With r2SCAN meta-GGA, we obtain for tetragonal Sc$_2$ZrAlSi [P4/mmm, #123] a c$_{33}$ of 233.2 GPa, a c$_{44}$ of 30.63 GPa, a Poisson's ratio (Hill) of 0.229, a longitudinal sound speed in the polycrystalline material of 6.568 km/s, a v$_t$ (polycrystal) of 3.893 km/s and a Debye temperature (elastic) of 444.9 K. Calculations on tetragonal Ca$_2$ScAg$_3$ [P4/mmm, #123] with HSE06 hybrid DFT yield a c$_{33}$ of 72.39 GPa, a c$_{44}$ of 14.46 GPa and a Poisson's ratio (Hill) of 0.335. Calculations on Hf2TiS4Se2 [P-3m1] with DFT-LDA yield a c$_{33}$ of 63.19 GPa, a c$_{44}$ of 19.45 GPa and a Poisson's ratio (Hill) of 0.217. Calculations on MgLaCuGa2 [I-4m2] with DFT (PBEsol) yield a c$_{33}$ of 106.3 GPa, a c$_{44}$ of 51.41 GPa, a Poisson's ratio (Hill) of 0.260, a longitudinal sound speed in the polycrystalline material of 4.614 km/s, a v$_t$ (polycrystal) of 2.628 km/s and a Debye temperature (elastic) of 321.1 K. Calculations on YIr4Ge6 [I-42m] with DFT (PBEsol) yield a c$_{33}$ of 305.9 GPa, a c$_{44}$ of 77.00 GPa, a Poisson's ratio (Hill) of 0.313, a longitudinal sound speed in the polycrystalline material of 4.883 km/s, a v$_t$ (polycrystal) of 2.546 km/s and a Debye temperature (elastic) of 326.1 K. With vdW-DF2, we obtain for Ga2SiS [I-42d] a c$_{33}$ of 80.33 GPa, a c$_{44}$ of 36.92 GPa, a Poisson's ratio (Hill) of 0.238, a longitudinal sound speed in the polycrystalline material of 5.055 km/s, a v$_t$ (polycrystal) of 2.964 km/s and a Debye temperature (elastic) of 339.0 K. Calculations on hexagonal TiMoSi [P$\bar{6}$2m, #189] with DFT (PBEsol) yield a c$_{33}$ of 269.0 GPa, a c$_{44}$ of 89.98 GPa, a Poisson's ratio (Hill) of 0.312, a longitudinal sound speed in the polycrystalline material of 6.937 km/s, a v$_t$ (polycrystal) of 3.624 km/s and a Debye temperature (elastic) of 492.4 K. Calculations on Rb2MgSnTe4 [I-42m] with DFT (PBEsol) yield a c$_{33}$ of 46.52 GPa, a c$_{44}$ of 8.99 GPa, a maximum zone-centre phonon frequency ω$_{max}$ of the modelled cell of 246.8 cm^-1, a Poisson's ratio (Hill) of 0.258, a longitudinal sound speed in the polycrystalline material of 2.548 km/s and a v$_t$ (polycrystal) of 1.455 km/s. With DFT (PBEsol), we obtain for tetragonal Hf$_2$NbSb [P4/mmm, #123] a c$_{33}$ of 249.4 GPa, a c$_{44}$ of 76.45 GPa and a Poisson's ratio (Hill) of 0.273. Calculations on ZrCr2Al4 [I4/mmm] with DFT (PBEsol) yield a c$_{33}$ of 330.4 GPa, a c$_{44}$ of 72.39 GPa, a Poisson's ratio (Hill) of 0.251, a longitudinal sound speed in the polycrystalline material of 7.355 km/s, a v$_t$ (polycrystal) of 4.239 km/s and a Debye temperature (elastic) of 571.9 K. With WC, we obtain for tetragonal HgZnSn$_2$Sb$_4$ [I$\bar{4}$, #82] a c$_{33}$ of 65.21 GPa, a c$_{44}$ of 26.53 GPa and a Poisson's ratio (Hill) of 0.314. Calculations on SrCaRh2Ge2 [P4mm] with HSE06 hybrid DFT yield a c$_{33}$ of 23.81 GPa, a c$_{44}$ of 33.94 GPa and a Poisson's ratio (Hill) of 0.184. Calculations on Sc2CoAl3 [P63/mmc] with DFT (PBEsol) yield a c$_{33}$ of 231.7 GPa, a c$_{44}$ of 89.87 GPa, a Poisson's ratio (Hill) of 0.206, a longitudinal sound speed in the polycrystalline material of 7.482 km/s, a v$_t$ (polycrystal) of 4.553 km/s and a Debye temperature (elastic) of 591.5 K. Calculations on tetragonal ScRu$_2$Ge$_2$ [I4/mmm, #139] with HSE06 hybrid DFT yield a c$_{33}$ of 249.0 GPa, a c$_{44}$ of 33.30 GPa and a Poisson's ratio (Hill) of 0.349. With DFT (PBEsol), we obtain for tetragonal LaPd$_4$Sn$_6$ [I$\bar{4}$2m, #121] a c$_{33}$ of 123.9 GPa, a c$_{44}$ of 23.34 GPa, a Poisson's ratio (Hill) of 0.403, a longitudinal sound speed in the polycrystalline material of 3.704 km/s, a v$_t$ (polycrystal) of 1.492 km/s and a Debye temperature (elastic) of 179.1 K. With DFT-LDA, we obtain for tetragonal Y$_3$Si$_2$ [P4/mbm, #127] a c$_{33}$ of 117.8 GPa, a c$_{44}$ of 69.63 GPa and a Poisson's ratio (Hill) of 0.248.